Computed values

crystal & space group & functional & result \\
\hline
Y2Ni4AuAs3 & P-4m2 & r²SCAN & principal EFG component V_zz at the Au site -5.62 ×10²¹ V/m²; η_Q(Au) 0.00; Au quadrupolar coupling constant C_Q (absolute value) 74.4 MHz; frequency of the uppermost Au NQR line 37.2 MHz \\
BaIr2In8 & C2/m & r²SCAN & principal EFG component V_zz at the Ir site -2.39 ×10²¹ V/m²; η_Q(Ir) 0.70 \\
ZnPtNi2 & P4/mmm, no. 123 & r²SCAN & principal EFG component V_zz at the Pt site -12.0 ×10²¹ V/m²; η_Q(Pt) 0.00 \\
AuCu & Pmma, no. 51 & r²SCAN & principal EFG component V_zz at the Au site -6.79 ×10²¹ V/m²; η_Q(Au) 0.09 \\
AuZn2Te3 & Cc, no. 9 & r2SCAN+rVV10 & principal EFG component V_zz at the Au site 9.35 ×10²¹ V/m²; η_Q(Au) 0.22; Au quadrupolar coupling constant C_Q (absolute value) 124 MHz; frequency of the uppermost Au NQR line 62.3 MHz \\
IrSc3Ge2 & Pnma, no. 62 & r²SCAN & principal EFG component V_zz at the Ir site 46.1 ×10²¹ V/m²; η_Q(Ir) 0.12; Ir quadrupolar coupling constant C_Q (absolute value) 910 MHz; frequency of the uppermost Ir NQR line 456 MHz \\
AuAg2Ba2 & C2/m, no. 12 & r²SCAN & principal EFG component V_zz at the Au site 23.1 ×10²¹ V/m²; η_Q(Au) 0.18; Au quadrupolar coupling constant C_Q (absolute value) 305 MHz; frequency of the uppermost Au NQR line 153 MHz \\
VAuK2S4 & Fddd, no. 70 & r2SCAN+rVV10 & principal EFG component V_zz at the Au site -15.5 ×10²¹ V/m²; η_Q(Au) 0.15 \\
PtPd3Ba2Sb4 & P-4m2, no. 115 & r²SCAN & principal EFG component V_zz at the Pt site 1.84 ×10²¹ V/m²; η_Q(Pt) 0.00 \\
GaZn2AuBa & I4mm, no. 107 & r²SCAN & principal EFG component V_zz at the Au site -11.6 ×10²¹ V/m²; η_Q(Au) 0.00 \\
Ir2NbTa & P4/mmm, no. 123 & r²SCAN & principal EFG component V_zz at the Ta site -0.71 ×10²¹ V/m²; Ta quadrupolar coupling constant C_Q (absolute value) 54.6 MHz; frequency of the uppermost Ta NQR line 11.7 MHz; principal EFG component V_zz at the Nb site 0.29 ×10²¹ V/m² \\
PtNi5Fe6 & Cmmm, no. 65 & r²SCAN & principal EFG component V_zz at the Pt site 2.40 ×10²¹ V/m²; η_Q(Pt) 0.16 \\
AuFeCaP & P4/nmm, no. 129 & r²SCAN & principal EFG component V_zz at the Au site 45.0 ×10²¹ V/m²; η_Q(Au) 0.07; Au quadrupolar coupling constant C_Q (absolute value) 596 MHz; frequency of the uppermost Au NQR line 298 MHz \\
HgCa2AsP & Cmc21, no. 36 & r²SCAN & principal EFG component V_zz at the Hg site 13.6 ×10²¹ V/m²; η_Q(Hg) 0.87; Hg quadrupolar coupling constant C_Q (absolute value) 127 MHz; frequency of the uppermost Hg NQR line 71.2 MHz \\
AuPt3Ca2Si4 & P-4m2, no. 115 & r²SCAN & principal EFG component V_zz at the Au site 4.39 ×10²¹ V/m²; η_Q(Au) 0.00 \\
Sn2PtLa & Immm, no. 71 & r²SCAN & principal EFG component V_zz at the Pt site 8.61 ×10²¹ V/m²; η_Q(Pt) 0.74 \\
PtGeTe4 & C2/m, no. 12 & r2SCAN+rVV10 & principal EFG component V_zz at the Pt site -3.05 ×10²¹ V/m²; η_Q(Pt) 0.94 \\
HgN2I2 & C2/m, no. 12 & r2SCAN+rVV10 & principal EFG component V_zz at the Hg site 10.2 ×10²¹ V/m²; η_Q(Hg) 0.00; Hg quadrupolar coupling constant C_Q (absolute value) 95.0 MHz; frequency of the uppermost Hg NQR line 47.5 MHz \\
MgPt2Al5 & Immm & r²SCAN & principal EFG component V_zz at the Pt site -21.5 ×10²¹ V/m²; η_Q(Pt) 0.52 \\
ZnCuPtMg & I-4m2, no. 119 & r²SCAN & principal EFG component V_zz at the Pt site 2.63 ×10²¹ V/m²; η_Q(Pt) 0.00 \\
IrFe3Hf2 & R-3m, no. 166 & r²SCAN & principal EFG component V_zz at the Ir site -20.5 ×10²¹ V/m²; η_Q(Ir) 0.00; Ir quadrupolar coupling constant C_Q (absolute value) 404 MHz; frequency of the uppermost Ir NQR line 202 MHz \\
ZnPt2Pd9 & P4/mmm, no. 123 & r²SCAN & principal EFG component V_zz at the Pt site -1.78 ×10²¹ V/m²; η_Q(Pt) 0.00 \\
Ga4Ir2Sr3 & C2/m, no. 12 & r²SCAN & principal EFG component V_zz at the Ir site -8.65 ×10²¹ V/m²; η_Q(Ir) 0.92; Ir quadrupolar coupling constant C_Q (absolute value) 171 MHz; frequency of the uppermost Ir NQR line 96.7 MHz \\
ZrTi2AuC & P4/mmm & r²SCAN & principal EFG component V_zz at the C site 0.19 ×10²¹ V/m² \\
V4FeIr5 & P4/mmm & r²SCAN & principal EFG component V_zz at the Fe site -0.58 ×10²¹ V/m² \\
Cu6Au2Ga & C2/m & r²SCAN & principal EFG component V_zz at the Au site -15.0 ×10²¹ V/m²; η_Q(Au) 0.48; Au quadrupolar coupling constant C_Q (absolute value) 198 MHz; frequency of the uppermost Au NQR line 103 MHz \\
In4HgZr5 & P4/mmm, no. 123 & r²SCAN & principal EFG component V_zz at the Hg site -30.4 ×10²¹ V/m²; η_Q(Hg) 0.00; Hg quadrupolar coupling constant C_Q (absolute value) 284 MHz; frequency of the uppermost Hg NQR line 142 MHz \\
PtAu5 & Cmmm & r²SCAN & principal EFG component V_zz at the Pt site -4.07 ×10²¹ V/m²; η_Q(Pt) 0.26 \\
IrRhWV & I-4m2, no. 119 & r²SCAN & principal EFG component V_zz at the Ir site 1.16 ×10²¹ V/m²; η_Q(Ir) 0.00; Ir quadrupolar coupling constant C_Q (absolute value) 22.9 MHz; frequency of the uppermost Ir NQR line 11.5 MHz \\
BaPd2Au3 & P6/mmm & r²SCAN & principal EFG component V_zz at the Au site 26.2 ×10²¹ V/m²; η_Q(Au) 0.80; Au quadrupolar coupling constant C_Q (absolute value) 346 MHz; frequency of the uppermost Au NQR line 191 MHz \\
GaIrY2 & P21/m, no. 11 & r²SCAN & principal EFG component V_zz at the Ir site 28.3 ×10²¹ V/m²; η_Q(Ir) 0.11; Ir quadrupolar coupling constant C_Q (absolute value) 558 MHz; frequency of the uppermost Ir NQR line 279 MHz \\
InZnYCa & P4mm, no. 99 & r²SCAN & principal EFG component V_zz at the Y site 3.04 ×10²¹ V/m²; η_Q(Y) 0.00 \\